Computed values

## the gas-phase dissociative electron attachment e⁻ + SiH2(NMe3) → SiH2⁻ + NMe3
B2GP-PLYP-D3(BJ)//ωB97X-D3(BJ) results
remark: not checked against measurements
thermochemical threshold at 0 K: 0.39 eV

## gas-phase dissociative ionization e⁻ + AlH(NMe2) → AlH + NMe2⁺ + 2 e⁻
ωB97M-V//ωB97X-D3(BJ) results
remark: not checked against measurements; a ground state's spin is unsure; the ion is taken intact, though it has a lower isomer
thermochemical threshold at 0 K: 11.12 eV

## the gas-phase dissociative electron attachment e⁻ + InHCl2 → InCl2⁻ + H
B2GP-PLYP-D3(BJ)//ωB97X-D3(BJ) results
remark: not checked against measurements
thermochemical threshold at 0 K: -0.60 eV

## gas-phase ion-pair formation e⁻ + RhCp(CO)(NCMe) → RhCp(NCMe)⁻ + CO⁺ + e⁻, NCMe: acetonitrile
r2SCAN-D4//ωB97X-D3(BJ) results
remark: not checked against measurements
thermochemical threshold at 0 K: 15.57 eV

## gas-phase electron-impact dissociative ionization POF₃ + e⁻ → O⁺ + PF₃ + 2e⁻
B2GP-PLYP-D3(BJ)//ωB97X-D3(BJ) results
remark: not checked against measurements
thermochemical threshold at 0 K: 19.15 eV

## the gas-phase ion-pair formation e⁻ + AlPhCl2 → AlCl2⁻ + Ph⁺ + e⁻
PBE0-D3(BJ)//ωB97X-D3(BJ) results
remark: not checked against measurements
thermochemical threshold at 0 K: 9.89 eV

## gas-phase dissociative ionization e⁻ + SeEtCl → SeEt + Cl⁺ + 2 e⁻
r2SCAN-D4//ωB97X-D3(BJ) results
remark: not checked against measurements
thermochemical threshold at 0 K: 15.73 eV

## gas-phase ion-pair formation e⁻ + Sb(iPr)Cl2 → SbCl2⁻ + iPr⁺ + e⁻
r2SCAN-D4//ωB97X-D3(BJ) results
remark: not checked against measurements; a ground state's spin is unsure
thermochemical threshold at 0 K: 7.72 eV

## gas-phase dissociative electron attachment e⁻ + Ta(NEtMe)2 → Ta(NEtMe) + NEtMe⁻
r2SCAN-D4//ωB97X-D3(BJ) results
remark: not checked against measurements
thermochemical threshold at 0 K: 3.35 eV

## gas-phase dissociative ionization e⁻ + ZnEtF → ZnF⁺ + C2H5 + 2 e⁻
ωB97M-V//ωB97X-D3(BJ) results
remark: not checked against measurements
thermochemical threshold at 0 K: 12.39 eV

## gas-phase dissociative electron attachment e⁻ + GaH(OMe)2 → GaH(OMe) + OCH3⁻
ωB97M-V//ωB97X-D3(BJ) results
remark: not checked against measurements
thermochemical threshold at 0 K: 2.34 eV

## dissociative electron attachment to gas-phase Ti(GeH₃)Cl₃ yielding Ti(GeH₃)Cl₂⁻ + Cl
r2SCAN-D4//ωB97X-D3(BJ) results
remark: not checked against measurements
thermochemical threshold at 0 K: 2.31 eV